ferroelectric orthorhombic HfO₂, tungsten substitutional on hafnium (WHf), charge -1, spin 3/2, about C1 symmetry, nucleus: W with 6 O at 2.07 to 2.23 Å, part of the defect and with the most spin | PBEsol on HSE06 geometries (remark: the electron may be partly the host's own) | integrated spin magnetization in the atom's Voronoi volume: 2.041 electrons
rutile GeO₂, diffusion of interstitial tin, path: the lowest for long-range travel along one line, charge +4 | DFT-HSE06 (remark: not checked against measurements) | lowest principal value of the migration dipole tensor, P_saddle − ⟨P_ground⟩ with the ground state averaged over its orientations (positive when it dilates the lattice): -13.1 eV | intermediate principal value of the saddle-point elastic dipole tensor relative to the orientation-averaged ground state (positive = expansive): -5.1 eV | largest principal value of the saddle-point elastic dipole tensor relative to the orientationally averaged ground-state dipole tensor (positive for lattice expansion): 15.1 eV
B1 MgO, scandium–titanium complex (ScMg–TiMg), charge 0, spin 3/2, about C2v symmetry, nucleus: O with 5 Mg at 2.07 to 2.11 Å and 1 Ti at 2.23 Å, 2.23 Å from the atom with the most spin, mean of 2 alike | DD-PBE0 on HSE06 geometries | ¹⁷O A_iso: 0.80 MHz | electron–nuclear dipolar coupling constant T for ¹⁷O (A∥ = A_iso + 2T): 0.53 MHz | ¹⁷O quadrupolar coupling constant CQ: -0.19 MHz | integrated spin magnetization in the atom's Voronoi volume: 0.035 electrons
bare Re(0001), ordered monolayer of the amine C8H19N (R-NH2 → RNH2*, R = octyl), 3.81 molecules per nm², 1 per cell | rev-vdW-DF2 (remark: not checked against measurements) | SAM formation energy per molecule vs the unfunctionalized surface and gas-phase precursor (negative if exothermic): -1.67 eV | monolayer formation energy per unit area from the uncoated surface and the gas (negative if favourable): -6.4 eV/nm² | work function Φ of the uncoated substrate: 5.29 eV
adsorbate-free W(110), N atom (bonded to 2 C and Hf; one of 2 alike) of intact adsorbed HfCp(NMe2)3, coverage 0.88 per nm² | RPBE ΔSCF on r²SCAN+rVV10 geometries (remark: not checked against measurements; partly dissociated, with a bond stretched by over 18%) | core-level N 1s binding-energy shift (relative to N bonded to 2 C and Hf in gaseous HfCp(NMe2)3, a mean over 3 such atoms, after adding the adsorbate-free surface's work function): -0.35 eV
Ni₇₂Al₁₈O₁₀ (amorphous), melt-quenched, begun with parallel moments, atoms at rest | r²SCAN + Kubo-Greenwood on PBEsol geometries (remark: the same calculation in PBEsol missed its lab check on glasses; its elements have begun to separate, so it may depend on the cell's size; this functional tends to overestimate metals' moments; a learned potential made the glass) | ρ0↑ with ↑ parallel to the starting moments: 150 uOhm cm | channel-resolved ρ0, spin antiparallel to the initial moments: 260 uOhm cm
(Al, Nb) co-doped BaZrO₃ perovskite (1 Al and 1 Nb on Zr sites per 8 f.u.), lowest arrangement found, stress-free, space group Pm-3m | HSE06 on r²SCAN+rVV10 geometries (remark: not checked against measurements) | calculated energy band gap: 3.98 eV
beta-Ga₂O₃ [C2/m], zinc–hydrogen complex (Zn_Ga–Hᵢ), charge +1, spin 1/2, on the Ga site with 4 O at a mean 1.84 Å, about C1 symmetry, nucleus: Ga with 4 O at 1.81 to 1.91 Å, 1.91 Å from the atom with the most spin | DD-PBE0 on HSE06 geometries | e²qQ/h for ⁶⁹Ga: 32.8 MHz | integrated spin magnetization in the atom's Voronoi volume: -0.006 electrons
Ru diffusion along the Σ5 (310)[001] symmetric tilt grain boundary in fcc Cu | DFT-r2SCAN (remark: this method missed its lab check) | [001] diffusion activation energy, migration plus any defect formation: 1.39 eV
cubic BAs [F4̄3m], titanium substitutional on boron (TiB), net spin 0 μB at charge +1 and 1 μB at charge 0, in a metastable form at charge 0 | DD-r²SCAN (remark: it has rearranged away from the named sites; such values missed their lab check) | full width at half maximum of the emission band at 0 K for electron capture at charge +1: 0.07 eV | spectral width of the emission at T = 0 K (h⁺ capture, initial q = 0): 0.14 eV
prereaction complex for the ligand exchange SiF₃CH₃(g) + Al(CH₃)₃(g) → SiF₂(CH₃)₂(g) + Al(CH₃)₂F(g), singlet | ωB97X-D3(BJ) | Si–F distance (bond broken in the reaction): 1.62 Å | MBO of the Si–F bond that breaks in the reaction: 0.98 | Al–C distance (bond broken in the reaction): 1.97 Å | MBO of the Al–C bond that breaks in the reaction: 1.02 | Si–C distance (bond formed in the reaction): 3.61 Å | Si-C MBO (bond formed on reaction): 0.02
monoclinic InGaZnO₄ [P2/m], nitrogen–tin complex (NO–SnIn), with its cations ordered, on the In site with 6 O neighbours at a mean 2.19 Å and the O site with 1 Ga + 3 In neighbours at a mean 2.15 Å, net spin 1 μB at charge +1 and 0 μB at charge 0 | DFT-HSE06 (remark: the pair isn't bound at some charges; such values missed their lab check) | full width at half maximum of the emission band at 0 K for electron capture at charge +1: 0.49 eV
polar orthorhombic (Pca21) HfO2 with Ba on 6.25% of the cation sites and compensating vacancies on 3.12% of the O sites, (111) film at 0% biaxial strain, one quasi-random Hf30Ba2O62 cell | r²SCAN+rVV10 | effective CN of Ba: 6.7 | mean Ba bond length: 2.599 Å | effective CN of Hf: 6.5 | mean Hf bond length: 2.125 Å | effective CN of O: 3.2 | mean O bond length: 2.125 Å
monoclinic ZrO2 [P21/c], K on Zr's site | DD-RSH-CAM | potassium displacement from the lattice site in the +1 charge state: 0.64 Å
4H-SiC, arsenic–vacancy complex (AsSi–VSi), on the hexagonal site of Si and the quasi-cubic site of Si, net spin 2 μB at charge +1 and 3 μB at charge 0, in a metastable form at charge +1 | DFT-HSE06 (remark: the same atoms are lower as another defect; may be a broken-symmetry spin state; the spin is unsure; such barriers missed their lab check, and real ones can be far lower) | classical hole-capture energy barrier from the crossing of the configuration-coordinate curves, initial charge 0: 0.21 eV | Marcus activation energy for hole capture by the defect in charge state 0: 0.22 eV
single interstitial Ca atom in a-Zr₂Al₂O₇, charge +2, Fermi level at mid-gap, mean over cells' lowest sites | PBEsol on r²SCAN geometries (remark: not checked against measurements; a learned potential made the glass) | E_sol vs. bulk Ca: -3.98 eV | solution energy relative to a free calcium atom: -6.08 eV